Simulation summary

At the r2SCAN level, interstitial O paired with a substitutional In impurity in diamond cubic elemental silicon [Fd-3m] (charge +1, Cs symmetry, local vibrational mode: the highest of 2, an asymmetric Si-O-Si stretch) (remark: the structure may be metastable in r2SCAN) shows a share of the mode's kinetic energy (on the defect's O) of 0.76, a share of the mode's kinetic energy (on a Si 1.63 Å from the defect's O) of 0.18, a share of the mode's kinetic energy (on a Si 1.67 Å from the defect's O) of 0.06 and an angle of the motion from a ⟨111⟩ direction (for the defect's O) of 13 degrees.